Calculated properties

According to GGA-PBE, the Mn(Pt) defect (site 1 of 2) in Pt3Fe in #123 (substitution level 1/24) has a DOS near EF (about ±0.4 eV) of 0.936 states/eV per atom, a near-EF spin polarization of 3.21 %, a total spin moment per cell of 4.406 μB and a highest spin magnetic moment among all atomic sites of 3.566 μB.
At the r²SCAN level, the C(N) defect (next to 1 Al and 5 Ga) in ordered Ga0.75Al0.25N in #65 (25% C-doped) (remark: doubtful) shows a total spin moment per cell of 0.231 μB and a highest spin magnetic moment among all atomic sites of 0.079 μB.